Al<sub>3</sub>Nb (I4/mmm, #139) (with the lattice vectors of MoAl<sub>3</sub>) was studied in DFT (PBEsol), where its average DOS within approximately ±0.2 eV of the Fermi level equals 0.123 states/eV per atom.